Task: estimate the DFT (r2SCAN) result for tetragonal RhVTi (I4mm).
Answer: maximum local magnetic moment 1.56 Bohr magnetons, net magnetization 0.00 T, magnitude of the spin polarization at the Fermi level 0.0 % and energy by which FM order is favored over the best competing order -94 meV per magnetic atom

Task: estimate the DFT (r2SCAN) result for orthorhombic CuCo$_2$ZrB$_2$ (Cmmm).
Answer: maximum local magnetic moment 0.35 Bohr magnetons, net magnetization 0.19 T, magnitude of the spin polarization at the Fermi level 7 % and energy by which FM order is favored over the best competing order 3 meV per magnetic atom

Q: What does DFT (r2SCAN) give for cubic Pd$_7$Mn (Fm$\bar{3}$m)?
A: The maximum local magnetic moment is 4.27 Bohr magnetons, the net magnetization is 0.63 T, the magnitude of the spin polarization at the Fermi level is 56 % and the energy by which FM order is favored over the best competing order is 28.1 meV per magnetic atom.

Q: What does DFT (PBE) give for orthorhombic Ag$_2$Rb$_5$F$_8$ (Immm)?
A: The maximum local magnetic moment is 0.52 Bohr magnetons, the net magnetization is 0.03 T and the energy by which FM order is favored over the best competing order is 0.0 meV per magnetic atom.